Within HSE06 on r2SCAN+rVV10 geometries, an unsupported (100) nanosheet comprising 6 cationic layers of m-HfO2 (P21/c) (with 1 × (O added as a peroxide) on each face per 27 Å² cell) (remark: this method missed its lab check; the k-mesh can miss a band edge) is found to have an ionisation energy (from the bulk band edge, face with the higher vacuum level) of 9.87 eV and an ionisation energy (from the bulk band edge, face with the lower vacuum level) of 8.91 eV.
a free-standing (110) film of 8 cation layers cut from monoclinic (P21/c) ZrO2 (at +1.5% biaxial strain, bare) was studied in one-shot HSE06 on r2SCAN+rVV10 orbitals and geometries (remark: this method missed its lab check; the k-mesh can miss a band edge), where its ionisation energy (from the bulk band edge, mean of both faces) equals 6.79 eV.